DFT results

At the GGA-PBEsol level, Tl<sub>2</sub>Ga<sub>2</sub>Se<sub>3</sub>S in Fmm2 shows a volume of 24.7 Å^3/atom. At the r²SCAN level, WNi3 in P63/mmc shows a N(E) within ~0.2 eV of E<sub>F</sub> of 0.916 states/eV per atom. At the PBE0 level, C<sub>2</sub>H<sub>6</sub>Cl<sub>5</sub>SeTa in Cmc2<sub>1</sub> ([001], [100] shear strain component = +2.25%) (remark: doubtful: the cell may not be fully relaxed) shows a computed smallest direct gap of 3.977 eV. At the GGA-PBEsol level, TiMoPdSi<sub>3</sub> in Amm2 shows a computed band-gap energy of 0.00 eV. According to r²SCAN, Sr4AuAg3 in Pmm2 has a bulk modulus B<sub>0</sub> of 33 GPa. According to PET-OMat-S (machine-learned potential), Hf3Pd in Pm-3n has a minimum optical phonon frequency ω<sub>min</sub> at the Γ point (imaginary modes negative) of 56.50 1/cm. According to GGA-PBEsol, ScPdGa in P-6m2 (remark: without LO-TO splitting) has a top zone-centre optical mode of 233 1/cm. At the rev-vdW-DF2 level, VPt<sub>3</sub>Se<sub>6</sub>Te<sub>2</sub> in P3m1 shows a volume of 21.8 Å^3/atom.